{"formula": "CrSbF6", "sg": "R-3", "xc": "GGA-PBEsol", "net moment [μB per atom]": 0.38}
{"formula": "Hf4VSSe9", "sg": "P3m1", "case": "on the lattice of Hf4ZrSSe9", "xc": "r2SCAN+D3(BJ)-ATM", "net moment [μB per atom]": 0.07}
{"formula": "Na6CrS4", "sg": "P6_3mc", "case": "FM spin arrangement", "xc": "SCAN+rVV10", "net moment [μB per atom]": 0.36}
{"formula": "NiMoF6", "sg": "R-3", "case": "+2.4% uniaxial strain along [0001]", "xc": "LDA+U", "net moment [μB per atom]": 0.00}